Simulation summary

compound  symmetry  case  expt.  functional  remark  result
NbHfSr2O6  P4/mmm, #123  -  -  SevenNet-l3i5 (machine-learned potential)  without LO-TO splitting  top zone-centre optical mode 703 1/cm
InAlAg2Te4  I-4, #82  -  -  rSCAN  -  reciprocal of the direction-averaged inverse hole effective mass 0.249 m_0
Mo3NbS4Se4  P3m1  -  -  GGA-PBE  -  DOS within ~0.4 eV of EF 0.199 states/eV per atom
MnCdO2  R-3m, #166  +2.4% (0001) biaxial strain, out-of-plane dimension fixed  -  GGA-PBEsol  -  mean Fermi speed 2.378 10⁵ m/s; highest spin magnetic moment among all atomic sites 4.357 Bohr magnetons
W2SSe3  P3m1, #156  uniaxially strained by +0.5% along [1-100]  -  GFN1-xTB (tight binding)  -  computed band-gap energy 1.40 eV
rock-salt KF  -  -  band gap 10.9 eV (rocksalt, 80 K, direct, Γ15(3/2)-Γ1 interband threshold, optical absorption)  PBE+D3  -  computed band-gap energy 6.06 eV
HfZrC2  R-3m, #166  at the lattice parameters of ZrTaC2  -  GGA-PBEsol  without LO-TO splitting  top zone-centre optical mode 726 1/cm
Pt4Bi7Sb  R3  -  -  r²SCAN  -  DOS within ~0.4 eV of EF 0.336 states/eV per atom
EuSrHfZrO6  F-43m  at 4 GPa  -  GGA-PBE  -  highest spin magnetic moment among all atomic sites 6.657 Bohr magnetons
AgNaCl2  P4/mmm, #123  +0.8% (110) biaxial strain  -  GGA-PBE  -  strain energy per atom 0.479 meV atom⁻¹; mean biaxial stress (tension positive) 0.411 GPa
CuCo2  I4/mcm, #140  -  -  LDA  doubtful: it includes the strain energy of another functional's geometry  E_form 0.45 eV atom⁻¹
LiAgP2S6  C2  -1.5% biaxial strain in the (010) plane  -  GGA-PBEsol  -  strain energy per atom 1.482 meV atom⁻¹; mean biaxial stress (tension positive) -0.692 GPa